First-principles data

Compound; Space group; Functional; Remark; Energy of mixing from YNi4Sn and YNi4Ge in the Cmmm structure [meV/atom]
Y₂Ni₈SnGe; Immm; BLYP; doubtful: it includes the strain energy of another functional's geometry; 4.235